{"compound": "calcium magnesium sulfide CaMgS₂", "space_group": "R-3m, #166", "system": "neutral sulfur monovacancy", "method": "r²SCAN with the RPA's correction", "RPA-corrected vacancy formation energy of the most electronegative element [eV]": 5.26}
{"compound": "intermetallic MnIr₂Al₄", "space_group": "R-3m, #166", "method": "r2SCAN", "bulk modulus B0 [GPa]": 168}
{"compound": "zirconium aluminum arsenide Zr₆AlAs₂", "space_group": "P-62m, #189", "method": "r2SCAN", "V/N [Å^3/atom]": 20.4}
{"compound": "intermetallic Ca₄Zn₃Al", "space_group": "Pmm2, #25", "system": "(0 0 1) facet", "method": "RPBE", "adsorption energy of atomic nitrogen at the GGA-RPBE level [eV]": -0.59}
{"compound": "BaV3O6", "space_group": "Immm", "method": "r2SCAN", "bulk modulus B0 [GPa]": 167}
{"compound": "molybdenum chromium phosphide MoCrP₂", "space_group": "P6₃/mmc, #194", "method": "r2SCAN", "V/N [Å^3/atom]": 14.3}
{"compound": "TiGe", "space_group": "P213", "system": "(110) surface", "method": "r2SCAN", "workfunction [eV]": 4.58}
{"compound": "intermetallic Ag₆ZnGa", "space_group": "P4/mmm, #123", "system": "(0 0 1) facet", "method": "r2SCAN", "surface energy [J/m2]": 0.96}
{"compound": "thallium scandium indium sulfide TlSc₂₄In₇S₄₈", "space_group": "R3, #146", "method": "r²SCANh", "E_form [eV/atom]": -1.82}
{"compound": "intermetallic Hf₂Zr₂Co₂In₅", "space_group": "Pbam, #55", "method": "r2SCAN", "V/N [Å^3/atom]": 19.9}
{"compound": "tin selenide SnSe₃", "space_group": "P2₁/m, #11", "system": "(1 0 -1) facet", "method": "r²SCAN+rVV10", "workfunction [eV]": 4.20}
{"compound": "iron aluminum germanide Fe₆AlGe", "space_group": "P4/mmm, #123", "system": "(1 1 1) facet", "method": "r2SCAN", "workfunction [eV]": 4.31}
{"compound": "AlB2-type B₂Ta", "method": "RPA on RPBE's orbitals, for r²SCAN's lowest face", "γ_RPA [J/m2]": 1.84}
{"compound": "Ba7Cu24SnO32", "space_group": "Fmm2", "method": "r²SCAN+U", "modulus of rigidity [GPa]": 37, "Young's modulus E [GPa]": 95}
{"compound": "GeN₄SiZn₂", "space_group": "P2₁, #4", "system": "tin substituting for zinc", "method": "the study of a defect in HSE06 (with r²SCAN's lattice and size correction)", "donor level below the CBM (HSE06) [eV]": 0.87, "deepest defect transition level measured from the nearer of the VBM and CBM (HSE06) [eV]": 1.12}
{"compound": "HSb₂Zr₂", "space_group": "P-4m2, #115", "method": "r²SCAN+rVV10", "magnetization M [μB/atom]": 0.00}